Simulation summary

Calculations on a P-for-N substitution (P$_{\mathrm{N}}$) in alpha-silicon nitride (Wyckoff position 6c, coordinated by 3 Si at an average distance of 1.73 Å) with r2SCAN with HSE06 band edges yield a highest stable charge q of 2 e and a lower limit of the stable charge states of -2 e.